DFT results

Crystal & Space group & Functional & Theoretical band gap [eV] \\
\hline
Mg3Zn3Se5Te & P3m1 & HSE06 & 1.77 \\